Computed values

DFT (PBE) gives the (100) face of orthorhombic RuWO4 [#65] (thickness t = 3.4 Å) a ⟨d_NN⟩ of 1.935 Å, a film thickness (nucleus to nucleus) of 2.540 Å and a shortest interatomic distance of 1.902 Å.

DFT (PBEsol) gives hexagonal cesium nickel trichloride (CsNiCl3) [#194] a maximum local spin moment of 1.414 μB. When it is measured, the ordered moment is 1 μB (hexagonal, for Ni, 1.6 K).

DFT (PBEsol) predicts that Al6N3As2P [P31m] has a density of states N(E) averaged over approximately E_F ± 0.4 eV of 0.093 states/eV per atom and a ΔH_mix relative to Al2NP (P3m1) and Al2NAs (P3m1) of 1.524 meV atom⁻¹.

DFT (PBEsol) predicts that Cl substituting for Te in PdTe2 [P-3m1] (under +0.8% of biaxial strain in the (0001) plane, 1 in 18) (remark: doubtful) has a ⟨d_NN⟩ (dopant site, 3-fold coordination) of 2.683 Å.

DFT (PBE) gives an Al substitutional on Ge in trigonal GeSi11 [#156] (1 in every 4 substituted) (remark: doubtful: it includes the strain energy of another functional's geometry) a substitution energy E_sub of 0.58 eV.

SevenNet-0+D3(BJ) (machine-learned potential) predicts that the (11-20) face of trigonal NaYOS [#156] (thickness t = 6.4 Å) has a surface energy per unit area of 0.59 J/m2.

DFT (PBEsol) gives a (11-20) film of GaAl2Sb3 (about 9 Å thick ({110} on the underlying cubic axes), with P for the outermost Sb) an EA of 4.44 eV.

PBE+D3(BJ) predicts that Li5Al4 [P-3m1] has a density of states N(E) averaged over approximately E_F ± 0.2 eV of 0.146 states/eV per atom.